Calculated properties

When wurtzite CdS (space group P63mc) (on the r2SCAN+rVV10 structure) is calculated with RPA, the cohesive energy per atom is 2.66 eV/atom. In experiments on CdS (P63mc), the cohesive energy is 2.84 eV per atom (heats of formation).
When TlCuSe2 (space group I-42d) is calculated with r2SCAN+rVV10, the cohesive energy per atom is 3.25 eV/atom.
We ran r2SCAN on P2S8Zn3 (space group #118) and found that its cohesive energy per atom is 3.26 eV/atom.
We ran r2SCAN+rVV10 on B8Ce15N25 (space group #167) and found that its cohesive energy per atom is 6.57 eV/atom.
We ran diffusion Monte Carlo on rock-salt HLi (structure relaxed at the r²SCAN level) and found that its cohesive energy per atom is 2.46 eV/atom. Measurements on it find a cohesive energy of 467.56 kJ/mol, or 2.423 eV per atom (298.15 K, atomisation enthalpy at 298 K).
When BFe14Y2 (space group #136) is calculated with r2SCAN, the cohesive energy per atom is 4.78 eV/atom.
We ran r2SCAN on Al2Ce (space group #227) and found that its cohesive energy per atom is 4.24 eV/atom.
When AlB2-type B2Nb (space group #191) is calculated with r2SCAN+rVV10, the cohesive energy per atom is 7.23 eV/atom. Measurements on B2Nb (P6/mmm) find a cohesive energy of 6.943 eV per atom (derived from formation enthalpy at 298 K).
When spinel CdCr2Se4 is calculated with r2SCAN, the cohesive energy per atom is 3.43 eV/atom.
We ran r2SCAN+rVV10 on rock-salt MnO and found that its cohesive energy per atom is 5.07 eV/atom. In experiments on it, the cohesive energy is 4.75 eV per atom (rock-salt).
When γ-CsI3Pb (space group #62) is calculated with r2SCAN, the cohesive energy per atom is 2.64 eV/atom.
When α-O8W2Zr is calculated with r2SCAN, the cohesive energy per atom is 6.67 eV/atom.
When klockmannite CuSe (space group P63/mmc) is calculated with r2SCAN+rVV10, the cohesive energy per atom is 3.58 eV/atom. In experiments on it, the cohesive energy is 603 kJ/mol (heats of formation).
When B6LaNi12 (space group #36) is calculated with r2SCAN, the cohesive energy per atom is 5.51 eV/atom.
We ran RPA on CoP3 skutterudite (structure relaxed at the r²SCAN level) and found that its cohesive energy per atom is 4.04 eV/atom.
We ran r2SCAN on BaGa4Se7 (space group #7) and found that its cohesive energy per atom is 3.63 eV/atom.
We ran r2SCAN on Ir3Ge7-type Mo3Sb7 and found that its cohesive energy per atom is 3.47 eV/atom.
We ran r2SCAN+rVV10 on tetragonal BH4K and found that its cohesive energy per atom is 3.22 eV/atom.
When CaC2-type LuC2 (space group I4/mmm) (on the r2SCAN structure) is calculated with RPA, the cohesive energy per atom is 6.31 eV/atom.
We ran r2SCAN on KNb3O8 (space group #63) and found that its cohesive energy per atom is 6.41 eV/atom.
We ran RPA on rutile F2Zn (structure relaxed at the r²SCAN level) and found that its cohesive energy per atom is 3.42 eV/atom. Measurements on it find a cohesive energy of 3.63 eV per atom (heats of formation).
When CsCl-type BrCs (space group #221) is calculated with r2SCAN+rVV10, the cohesive energy per atom is 3.19 eV/atom. In the lab, BrCs (Pm-3m) shows a cohesive energy of 591 kJ/mol (heats of formation).
We ran r2SCAN on Hf5Sn3 (space group #193) and found that its cohesive energy per atom is 5.63 eV/atom.
When cubic Laves phase GdRh2 is calculated with r2SCAN, the cohesive energy per atom is 5.70 eV/atom.